First-principles data

Q: What does HSE give for a (100)-oriented surface of Zn3Be2SSe4 (I-4m2, No. 119) (7.6 Å thick film)?
A: The mean NN distance is 2.267 Å, the slab thickness between the outermost nuclei is 6.516 Å and the minimum nearest-neighbour distance is 2.039 Å.

Task: estimate the r²SCAN result for a (10-10)-oriented surface of PdY2As2 (P6_3mc, No. 186) (11.0 Å thick film).
Answer: mean NN distance 2.704 Å, slab thickness between the outermost nuclei 9.570 Å and minimum nearest-neighbour distance 2.348 Å